DFT results

## gaseous Sr(allyl)2, name: bis(allyl)strontium
ωB97X-D3(BJ) results
shortest Sr-C distance (center to ligand): 2.689 Å
longest Sr-C distance (center to ligand): 2.734 Å
allyl-Sr-allyl angle: 175 degrees